DD-PBE0 on HSE06 geometries gives H_i in alpha-quartz silicon dioxide (charge 0, spin 1/2, about C2 symmetry, nucleus: O with 2 Si at 1.61 Å, 2.72 Å from the atom with the most spin, mean of 2 alike) (remark: this charge is never the stable one) an isotropic ¹⁷O hyperfine coupling a of -1.68 MHz, an axial ¹⁷O hyperfine coupling b (A∥ = a + 2b) of -1.81 MHz, a quadrupole coupling eQVzz/h of ¹⁷O of -5.57 MHz and a net spin on the atom (in its Voronoi cell) of 0.008 electrons.
HSE06 gives the La_Hf-v_O complex in monoclinic hafnia (charge 0, spin 1/2, on the O site with 3 Hf at a mean 2.08 Å, about C1 symmetry, nucleus: O with 4 Hf at 2.12 to 2.29 Å, 2.12 Å from the atom with the most spin) an isotropic ¹⁷O hyperfine coupling a of -18.8 MHz, an axial ¹⁷O hyperfine coupling b (A∥ = a + 2b) of -1.96 MHz, a quadrupole coupling eQVzz/h of ¹⁷O of -1.01 MHz, a field-gradient asymmetry η of 0.38, a net spin on the atom (in its Voronoi cell) of 0.015 electrons and a net s spin on the atom (in its PAW sphere) of 0.002 electrons.